* (101) face of α-cristobalite SiO₂ carrying 4.9 NH₂ per nm², etch step (*O)2SiF2 + HF(g) + NH3(g) → (*O)SiF3 + *OH + NH3(g) (HF breaking the Si-O back bond, with NH3 as the proton's relay; once the site has reacted with 1 HF), simulation cell of 1.63 nm²: HSE06-D3(BJ)//r2SCAN+rVV10 (remark: the saddle covers only part of the step; the surface is metastable, as it has a lower form) calculated electronic gap of the thin slab model at the TS geometry, counting surface states 6.02 eV